Simulation summary

Within DFT-r2SCAN, rhombohedral Sn3SiO8 (space group R-3) (+2% uniaxial strain parallel to [11-20]) is found to have a c of 8.778 angstrom, a density ρ of 6.974 g/cm^3, a mean NN distance of 1.907 angstrom, a minimum first-shell coordination distance d_min of Sn of 2.002 angstrom, a maximum first-shell Sn–neighbour separation r_max of 2.183 angstrom and an average strain perpendicular to the loading direction of -0.526 %.
Within DFT (LDA), monoclinic HgZn6O7 (space group C2/m) is found to have an E_f of -1.66 eV/atom.